[r2SCAN meta-GGA] Be2SnPbAs4 (I-4), at 2 GPa: mean atomic volume = 22.2 Å³ per atom
[HSE06 hybrid DFT] K₂BaSiSe₄ (I-42m): mean atomic volume = 34.0 Å³ per atom
[GGA-PBEsol] RuCoAl₂ (P4/mmm): mean atomic volume = 12.3 Å³ per atom
[vdW-DF3-opt2] CsScS₂ (P6₃/mmc), under an applied pressure of 2 GPa: mean atomic volume = 24.3 Å³ per atom
[rMS-RPBEl] TaMn₂Ga (P4/mmm), biaxially strained by +3.6% in the (001) plane: mean atomic volume = 13.6 Å³ per atom
[HSE06 hybrid DFT] Mg₂AlBiO₆ (R3): mean atomic volume = 10.5 Å³ per atom
[SevenNet-0 (machine-learned potential)] BaAuAgGe₂ (I-4m2): mean atomic volume = 23.6 Å³ per atom
[r2SCAN meta-GGA] CaTiCl₅ (C2/c): mean atomic volume = 26.9 Å³ per atom
[r2SCAN meta-GGA] Ca2Zn4AlGa3 (C222): mean atomic volume = 18.8 Å³ per atom
[GGA-PBEsol] Co₈NiPd (P3m1): mean atomic volume = 10.9 Å³ per atom
[rev-vdW-DF2] Sn₂AlTaO₆ (R-3): mean atomic volume = 15.7 Å³ per atom
[r2SCAN meta-GGA] Cd₂MoWO₈ (I-4): mean atomic volume = 12.5 Å³ per atom
[GGA-PBEsol] Ta₃NbW₂Ag₂ (Pmm2), under an applied pressure of 12 GPa: mean atomic volume = 16.1 Å³ per atom
[PET-OMAD-S (machine-learned potential)] ordered InAs₀.₅P₀.₅ (Imma): mean atomic volume = 21.5 Å³ per atom
[PET-OMat-S (machine-learned potential)] SrN₆ (Fddd): mean atomic volume = 15.6 Å³ per atom
[EAM (force field)] Mo2CoAg (Pmm2): mean atomic volume = 15.9 Å³ per atom